{"formula": "RbAgO2", "sg": "Cmcm", "xc": "r2SCAN meta-GGA", "ε(0)": 6.4}